{"compound": "baddeleyite-type hafnia", "system": "niobium-nitrogen pair (Nb_{Hf}–N_{i}), charge +1, spin 1/2, about C1 symmetry, nucleus: O with 1 N at 1.33 Å, 1 Nb at 2.03 Å and 2 Hf at 2.52 to 2.75 Å, part of the defect, 1.33 Å from the atom with the most spin", "method": "HSE06", "remark": "this charge is never the stable one", "principal ¹⁷O hyperfine value (smallest in size) [MHz]": 26.0, "principal ¹⁷O hyperfine value (middle in size) [MHz]": 33.0, "principal ¹⁷O hyperfine value (largest in size) [MHz]": -156, "core-polarization part of the isotropic ¹⁷O hyperfine coupling [MHz]": 53.1}
{"compound": "beta-gallium(III) oxide", "system": "mercury on the gallium site (Hg_{Ga}), charge 0, spin 1/2, on the Ga site with 6 O at a mean 2.00 Å, about C1 symmetry, nucleus: O with 2 Ga at 1.82 Å and 1 Hg at 2.10 Å, 2.1 Å from the atom with the most spin", "method": "HSE06", "principal ¹⁷O hyperfine value (smallest in size) [MHz]": -41.8, "principal ¹⁷O hyperfine value (middle in size) [MHz]": -42.2, "principal ¹⁷O hyperfine value (largest in size) [MHz]": -109, "core-polarization part of the isotropic ¹⁷O hyperfine coupling [MHz]": 18.1}
{"compound": "low quartz (silicon dioxide)", "system": "boron-sulfur pair (B_{Si}–S_{O}), charge +2, spin 1/2, about C1 symmetry, nucleus: O with 1 B at 1.33 Å and 1 Si at 1.65 Å, 2.96 Å from the atom with the most spin", "method": "HSE06", "principal ¹⁷O hyperfine value (smallest in size) [MHz]": -5.05, "principal ¹⁷O hyperfine value (middle in size) [MHz]": -5.18, "principal ¹⁷O hyperfine value (largest in size) [MHz]": -13.8, "core-polarization part of the isotropic ¹⁷O hyperfine coupling [MHz]": 2.05}
{"compound": "ordered Hf0.5Zr0.5O2", "space_group": "Pc", "system": "yttrium on the hafnium site (Y_{Hf}), polar orthorhombic phase, Hf and Zr in alternate (001) planes, charge +1, spin 1, about C1 symmetry, nucleus: O with 2 Hf at 2.14 to 2.20 Å, 1 Zr at 2.32 Å and 1 O at 2.36 Å, with the most spin", "method": "HSE06", "remark": "a lower, rearranged state exists; the defect's images may have set the spin's place", "principal ¹⁷O hyperfine value (smallest in size) [MHz]": 21.0, "principal ¹⁷O hyperfine value (middle in size) [MHz]": 23.6, "principal ¹⁷O hyperfine value (largest in size) [MHz]": -127, "core-polarization part of the isotropic ¹⁷O hyperfine coupling [MHz]": 43.4}
{"compound": "sapphire (aluminum oxide)", "system": "carbon-magnesium pair (C_{Al}–Mg_{Al}), charge +3, spin 3/2, about C1 symmetry, nucleus: O with 3 Al at 1.86 to 2.00 Å, 2.77 Å from the atom with the most spin", "method": "HSE06", "remark": "the ground state is unsure", "principal ¹⁷O hyperfine value (smallest in size) [MHz]": 17.7, "principal ¹⁷O hyperfine value (middle in size) [MHz]": 19.2, "principal ¹⁷O hyperfine value (largest in size) [MHz]": -91.4, "core-polarization part of the isotropic ¹⁷O hyperfine coupling [MHz]": 31.4}
{"compound": "rutile stannic oxide", "space_group": "P42/mnm", "system": "aluminum-indium pair (Al_{Sn}–In_{Sn}), charge -1, spin 1/2, about Cs symmetry, nucleus: O with 1 Al at 2.06 Å, 1 Sn at 2.18 Å and 1 In at 2.31 Å, with the most spin", "method": "HSE06", "principal ¹⁷O hyperfine value (smallest in size) [MHz]": 78.3, "principal ¹⁷O hyperfine value (middle in size) [MHz]": 80.2, "principal ¹⁷O hyperfine value (largest in size) [MHz]": -314, "core-polarization part of the isotropic ¹⁷O hyperfine coupling [MHz]": 113}
{"compound": "magnesia", "system": "boron-nitrogen pair (B_{Mg}–N_{O}), charge +1, spin 1/2, about Cs symmetry, nucleus: O with 6 Mg at 2.08 to 2.18 Å, 2.93 Å from the atom with the most spin, mean of 2 alike", "method": "HSE06", "remark": "this charge is never the stable one", "principal ¹⁷O hyperfine value (smallest in size) [MHz]": -0.05, "principal ¹⁷O hyperfine value (middle in size) [MHz]": -0.07, "principal ¹⁷O hyperfine value (largest in size) [MHz]": -23.6, "core-polarization part of the isotropic ¹⁷O hyperfine coupling [MHz]": 6.43}
{"compound": "monoclinic zirconium dioxide", "space_group": "P21/c", "system": "carbon-titanium pair (C_{O}–Ti_{Zr}), charge +1, spin 1/2, on the O site with 3 Zr at a mean 2.09 Å, about C1 symmetry, nucleus: O with 1 C at 1.37 Å, 1 Ti at 2.06 Å and 2 Zr at 2.38 to 2.61 Å, 1.37 Å from the atom with the most spin", "method": "HSE06", "remark": "this charge is never the stable one", "principal ¹⁷O hyperfine value (smallest in size) [MHz]": 2.55, "principal ¹⁷O hyperfine value (middle in size) [MHz]": 5.47, "principal ¹⁷O hyperfine value (largest in size) [MHz]": -54.2, "core-polarization part of the isotropic ¹⁷O hyperfine coupling [MHz]": 15.7}
{"compound": "rutile titania", "system": "chromium on the titanium site (Cr_{Ti}), charge +1, spin 1/2, about C1 symmetry, nucleus: O with 1 Cr at 1.84 Å and 2 Ti at 2.01 to 2.06 Å, 1.84 Å from the atom with the most spin", "method": "HSE06", "principal ¹⁷O hyperfine value (smallest in size) [MHz]": 7.71, "principal ¹⁷O hyperfine value (middle in size) [MHz]": -13.8, "principal ¹⁷O hyperfine value (largest in size) [MHz]": 19.4, "core-polarization part of the isotropic ¹⁷O hyperfine coupling [MHz]": -2.08}
{"compound": "wurtzite AlN", "space_group": "P63mc", "system": "O on N's site next to Zn on Al's site, charge +1, spin 1/2, about Cs symmetry, nucleus: O with 3 Al at 1.88 to 1.91 Å and 1 Zn at 2.15 Å, part of the defect, 3.34 Å from the atom with the most spin", "method": "HSE06", "principal ¹⁷O hyperfine value (smallest in size) [MHz]": 1.51, "principal ¹⁷O hyperfine value (middle in size) [MHz]": 3.36, "principal ¹⁷O hyperfine value (largest in size) [MHz]": 3.81, "core-polarization part of the isotropic ¹⁷O hyperfine coupling [MHz]": 0.14}
{"compound": "zircon (ZrSiO4)", "system": "zirconium-site vacancy (V_{Zr}), charge -1, spin 1/2, about C1 symmetry, nucleus: O with 1 Si at 1.61 Å and 2 Zr at 2.14 to 2.29 Å, 2.75 Å from the atom with the most spin", "method": "HSE06", "remark": "this charge is never the stable one; the state is in doubt", "principal ¹⁷O hyperfine value (smallest in size) [MHz]": 2.87, "principal ¹⁷O hyperfine value (middle in size) [MHz]": 3.02, "principal ¹⁷O hyperfine value (largest in size) [MHz]": -9.40, "core-polarization part of the isotropic ¹⁷O hyperfine coupling [MHz]": 3.18}
{"compound": "hexagonal germania", "system": "yttrium-yttrium pair (Y_{Ge}–Y_{Ge}), charge -1, spin 1/2, about C1 symmetry, nucleus: O with 2 Ge at 1.73 to 1.80 Å, 2.53 Å from the atom with the most spin", "method": "HSE06", "remark": "this charge is never the stable one", "principal ¹⁷O hyperfine value (smallest in size) [MHz]": 13.0, "principal ¹⁷O hyperfine value (middle in size) [MHz]": -13.3, "principal ¹⁷O hyperfine value (largest in size) [MHz]": 13.4, "core-polarization part of the isotropic ¹⁷O hyperfine coupling [MHz]": 7.08}
{"compound": "zinc(II) oxide", "system": "copper-sulfur pair (Cu_{Zn}–S_{O}), charge +2, spin 1/2, about C1 symmetry, nucleus: O with 1 S at 1.65 Å and 2 Zn at 2.06 to 2.07 Å, 2.7 Å from the atom with the most spin", "method": "HSE06", "principal ¹⁷O hyperfine value (smallest in size) [MHz]": 3.62, "principal ¹⁷O hyperfine value (middle in size) [MHz]": 5.88, "principal ¹⁷O hyperfine value (largest in size) [MHz]": -7.27, "core-polarization part of the isotropic ¹⁷O hyperfine coupling [MHz]": 2.04}
{"compound": "hexagonal lanthana", "space_group": "P-3m1", "system": "iron on the lanthanum site (Fe_{La}), charge +3, spin 2, about C1 symmetry, nucleus: O with 1 Fe at 1.71 Å and 3 La at 2.63 to 2.87 Å, 1.71 Å from the atom with the most spin", "method": "HSE06", "remark": "this charge is never the stable one; a lower, rearranged state exists", "principal ¹⁷O hyperfine value (smallest in size) [MHz]": 8.48, "principal ¹⁷O hyperfine value (middle in size) [MHz]": -17.9, "principal ¹⁷O hyperfine value (largest in size) [MHz]": -18.7, "core-polarization part of the isotropic ¹⁷O hyperfine coupling [MHz]": 4.63}
{"compound": "hafnon (hafnium orthosilicate)", "system": "phosphorus-vacancy pair (P_{Si}–V_{Hf}), charge 0, spin 1/2, about C1 symmetry, nucleus: O with 1 Si at 1.63 Å and 2 Hf at 2.10 to 2.33 Å, 2.76 Å from the atom with the most spin", "method": "HSE06", "remark": "this charge is never the stable one", "principal ¹⁷O hyperfine value (smallest in size) [MHz]": -0.65, "principal ¹⁷O hyperfine value (middle in size) [MHz]": -0.78, "principal ¹⁷O hyperfine value (largest in size) [MHz]": -17.3, "core-polarization part of the isotropic ¹⁷O hyperfine coupling [MHz]": 4.31}
{"compound": "cubic yttria", "space_group": "Ia-3", "system": "aluminum-calcium pair (Al_{Y}–Ca_{Y}), charge 0, spin 1/2, on the Y site with 6 O at a mean 2.28 Å and the Y site with 6 O at a mean 2.28 Å, about C1 symmetry, nucleus: O with 4 Y at 2.23 to 2.35 Å, 2.81 Å from the atom with the most spin", "method": "HSE06", "remark": "a lower, rearranged state exists", "principal ¹⁷O hyperfine value (smallest in size) [MHz]": -2.36, "principal ¹⁷O hyperfine value (middle in size) [MHz]": -2.50, "principal ¹⁷O hyperfine value (largest in size) [MHz]": -26.1, "core-polarization part of the isotropic ¹⁷O hyperfine coupling [MHz]": 6.55}